Calculated properties

At the r2SCAN + spin-orbit coupling level, WMo2Se6 (space group P3m1) (remark: The undoped crystal's own electrons and holes change the coefficient by 10 μV/K or more up to 10¹⁸ per cm³ at 900 K, and the second set's often at heavier doping and lower temperature too. Those values hang on the gap, and on giving electrons and holes the same relaxation time. r2SCAN usually makes a gap too narrow. HSE06 gives these bands a gap of 1.30 eV) shows a σc/τ (undoped, 600 K) of 0.00013 ×10¹⁸ per Ω m s and a σc/τ (undoped, 900 K) of 0.0053 ×10¹⁸ per Ω m s.